First-principles data

wurtzite gallium(III) nitride, phosphorus–gallium defect pair (P_N–Gaᵢ), charge +3, atom: N with 5 Ga at 1.98 to 2.11 Å, 2.0 Å from the defect by HSE06 ΔSCF on r2SCAN geometries (remark: such values missed their lab check) → N 1s core-level binding energy shift from the defect-free crystal 1.82 eV